Simulation summary

DFT (LDA) predicts that ZnCuHfMg [F-43m] has an electronic density of states near the Fermi level (within about 0.2 eV) of 0.409 states/eV per atom and a mean carrier speed at the Fermi energy of 6.178 10⁵ m/s.

rSCAN predicts that SnCr3Ge2 [P6/mmm] has an electronic density of states near the Fermi level (within about 0.2 eV) of 0.812 states/eV per atom.

DFT-r2SCAN predicts that Ge2TeSe6 [C2/m] (at the lattice parameters of Sn2TeSe6) has an electronic density of states near the Fermi level (within about 0.2 eV) of 0.096 states/eV per atom.

r²SCAN+rVV10 gives TiCoGe [P-62m] (-3.6% uniaxial strain along [11-20]) an electronic density of states near the Fermi level (within about 0.2 eV) of 0.613 states/eV per atom, a spin polarisation in the vicinity of the Fermi level of 18.79 %, a largest on-site spin moment of 0.616 μB, an E_strain of 11.86 meV/atom and a stress along the uniaxial loading direction (positive for tension) of -7.852 GPa.

r²SCAN+SOC gives SnGeSi [P-3m1] (+5.4% [11-20]/[1-100] shear strain) an electronic density of states near the Fermi level (within about 0.2 eV) of 0.043 states/eV per atom, an E_strain of 10.51 meV/atom and a σ_shear of 2.390 GPa.

DFT-r2SCAN predicts that Al7Ni [Fm-3m] (at the lattice parameters of TiAl7) (remark: doubtful: the k-mesh, or the interpolation on it, may be too coarse) has an electronic density of states near the Fermi level (within about 0.2 eV) of 0.471 states/eV per atom.

WC gives InNbTa2 [P4/mmm] (at the lattice parameters of Zr2NbIn) an electronic density of states near the Fermi level (within about 0.2 eV) of 0.571 states/eV per atom.

r²SCAN+rVV10 predicts that In2Sc4N [I4/mmm] has an electronic density of states near the Fermi level (within about 0.2 eV) of 0.601 states/eV per atom.

DFT-r2SCAN gives InAu3 [P6_3/mmc] an electronic density of states near the Fermi level (within about 0.2 eV) of 0.321 states/eV per atom.

DFT-HSE06 predicts that Ir3Cr [Pm-3m] (uniaxially strained by +3% along [111]) (remark: doubtful) has an electronic density of states near the Fermi level (within about 0.2 eV) of 0.512 states/eV per atom, a spin polarisation in the vicinity of the Fermi level of 39.11 % and a largest on-site spin moment of 2.965 μB.

WC+SOC predicts that Sr2RuGa [R3m] (+1.5% biaxial strain in the (0001) plane) has an electronic density of states near the Fermi level (within about 0.2 eV) of 0.840 states/eV per atom and a mean carrier speed at the Fermi energy of 3.469 10⁵ m/s.

DFT (LDA) gives 2H-NbS2 [P63/mmc] an electronic density of states near the Fermi level (within about 0.2 eV) of 0.855 states/eV per atom.